Relaxed structures from a DFT study of an ordered monolayer of the phosphonic acid C7H9O3P (R-PO(OH)2 → RPO3H* + H*, R = benzyl, H* on a surface anion) on bare Cu2O(111)

They can include metastable forms, forms that only their symmetry keeps from distorting, and reference structures, such as a clean host or a free molecule. Many lattices were held, and may come from another functional. Learned potentials proposed many of the starting structures, and made any amorphous part.

A slab (21 C, 32 Cu, 27 H, 25 O and 3 P atoms), relaxed in rev-vdW-DF2 with the first 24 atoms held:
108
Lattice="0 10.3618 0 -5.9824 0 0 0 0 36" pbc="T T F"
O -2.482 1.739 1
O -5.474 6.92 1
Cu -1.04 2.603 1.627
Cu -4.031 7.784 1.627
Cu -2.604 0.077 1.687
Cu -3.858 2.662 1.716
Cu -5.595 5.258 1.687
Cu -0.867 7.843 1.716
O -5.477 3.472 2.111
O -2.486 8.653 2.111
Cu -2.011 4.684 2.224
Cu -5.002 9.865 2.224
O -0.15 0.395 3.472
O -3.141 5.576 3.472
Cu -5.933 3.676 3.914
Cu -2.941 8.857 3.914
Cu -4.649 1.229 4.211
Cu -1.657 1.218 4.158
Cu -4.649 6.399 4.158
Cu -1.658 6.41 4.211
Cu -3.211 3.872 4.253
Cu -0.219 9.053 4.253
O -3.14 2.11 4.836
O -0.149 7.291 4.836
O -0.235 3.728 5.79
O -3.233 9.119 5.779
Cu -4.738 4.65 6.464
Cu -1.689 4.678 6.491
Cu -3.241 7.38 6.46
Cu -4.721 9.879 6.643
Cu -1.73 9.895 6.616
Cu -3.087 2.006 6.67
Cu -0.199 2.052 6.66
Cu -0.313 7.374 6.658
O -3.232 5.599 7.037
O -0.233 0.334 7.443
O -3.001 1.974 8.505
O -0.507 7.409 8.484
Cu -4.54 2.957 8.777
Cu -0.252 5.606 8.823
Cu -3.24 5.771 8.871
Cu -1.476 2.963 8.969
Cu -4.935 8.191 9.092
Cu -2.042 8.222 9.134
Cu -3.301 0.315 9.307
Cu -0.426 0.257 9.312
O -5.933 3.919 9.585
O -3.525 8.943 10.063
H -5.662 4.043 10.555
O -3.088 6.004 10.697
H -3.636 8.756 11.044
O -2.437 3.612 11.113
O -0.613 0.066 11.196
H -2.757 2.599 11.307
O -2.875 1.262 11.467
H -0.45 8.89 11.607
P -3.248 4.829 11.677
O -4.722 4.413 11.893
O -0.388 7.934 11.946
P -1.635 0.714 12.185
H -0.106 2.529 12.473
H -5.152 5.509 12.702
O -4.033 8.44 12.781
H -1.369 5.441 12.891
H -2.886 9.409 13.075
C -0.802 2.009 13.152
C -2.431 5.425 13.179
H -2.724 6.49 13.23
P -5.353 7.781 13.154
O -2.065 10.004 13.243
H -4.243 1.039 13.391
H -1.592 2.722 13.439
O -5.302 6.256 13.431
C -4.774 1.03 14.346
H -4.593 4.018 14.319
C -0.103 1.516 14.393
C -2.581 4.787 14.546
H -1.209 8 14.552
H -0.223 9.446 14.646
C -0.167 8.35 14.668
C -3.754 4.168 14.997
H -0.586 5.401 15.123
H -3.157 0.112 15.437
H -3.616 7.336 15.435
C -4.169 0.518 15.497
C -1.516 4.936 15.455
C -0.785 1.516 15.618
H -1.8 1.915 15.667
C -5.629 7.894 16.011
C -3.872 3.748 16.323
C -4.331 7.441 16.257
H -4.802 3.28 16.648
C -4.857 0.51 16.71
C -0.175 1.016 16.769
C -1.634 4.51 16.778
H -1.546 8.377 16.907
C -0.534 8.007 17.092
C -2.818 3.919 17.221
H -0.791 4.653 17.461
H -4.388 0.09 17.604
C -3.932 7.112 17.557
H -0.724 1.018 17.715
H -2.923 6.737 17.726
H -2.921 3.592 18.259
C -0.14 7.683 18.387
C -4.821 7.233 18.624
H -0.851 7.783 19.212
H -4.504 6.968 19.636
